CuAuIn2S4 in Fmm2 by r²SCAN -> electrons per atom (filled shells, Cu 3d) 9.7, band centre from the valence band top (filled shells, Cu 3d) -1.39 eV, electrons per atom (filled shells, Au 5d) 9.6, band centre from the valence band top (filled shells, Au 5d) -3.27 eV, electrons per atom (filled shells, In 5s) 1.0, band centre from the valence band top (filled shells, In 5s) -6.65 eV
MgTe in P6₃/mmc, #194 by r2SCAN+rVV10 -> electrons per atom (filled shells, Te 5s) 1.9, band centre from the valence band top (filled shells, Te 5s) -10.62 eV, electrons per atom (filled shells, Te 5p) 5.3, band centre from the valence band top (filled shells, Te 5p) -2.18 eV
Ga₂PdZr in Cmcm, #63 by r²SCAN -> electrons per atom (filled shells, Zr 4d) 3.0, band centre from the Fermi level (filled shells, Zr 4d) -2.43 eV, electrons per atom (filled shells, Pd 4d) 9.2, band centre from the Fermi level (filled shells, Pd 4d) -4.16 eV, electrons per atom (filled shells, Ga 4s) 1.0, band centre from the Fermi level (filled shells, Ga 4s) -7.46 eV
Al₇Mg₁₂Ca₂ in P-3, #147 by r²SCAN -> electrons per atom (filled shells, Al 3p) 3.4, band centre from the Fermi level (filled shells, Al 3p) -2.31 eV
HfNaKF₆ in P-31c, #163 by r²SCAN -> electrons per atom (filled shells, K 3p) 6.0, band centre from the valence band top (filled shells, K 3p) -8.46 eV, electrons per atom (filled shells, Hf 5d) 1.4, band centre from the valence band top (filled shells, Hf 5d) -1.83 eV, electrons per atom (filled shells, F 2p) 5.6, band centre from the valence band top (filled shells, F 2p) -0.84 eV
UBeRbS₄ in P2₁/m, #11 by r²SCAN -> electrons per atom (filled shells, Rb 4p) 6.0, band centre from the valence band top (filled shells, Rb 4p) -10.55 eV, electrons per atom (filled shells, U 6d) 2.5, electrons per atom (filled shells, U 5f) 2.8, band centre from the valence band top (filled shells, U 5f) -1.19 eV, electrons per atom (filled shells, S 3p) 4.5
LaBa₂TeO₆ in C2/m, #12 by r²SCAN -> electrons per atom (filled shells, Te 5s) 1.2, band centre from the Fermi level (filled shells, Te 5s) -9.97 eV, electrons per atom (filled shells, Te 5p) 1.5, band centre from the Fermi level (filled shells, Te 5p) -7.10 eV, electrons per atom (filled shells, O 2p) 5.0, band centre from the Fermi level (filled shells, O 2p) -4.42 eV
Sn₄Cu₃RuLa₂ in P-4m2, #115 by r²SCAN -> electrons per atom (filled shells, La 5d) 2.2, band centre from the Fermi level (filled shells, La 5d) -2.30 eV, electrons per atom (filled shells, La 4f) 0.2, band centre from the Fermi level (filled shells, La 4f) -1.61 eV, electrons per atom (filled shells, Ru 4d) 7.5, band centre from the Fermi level (filled shells, Ru 4d) -1.94 eV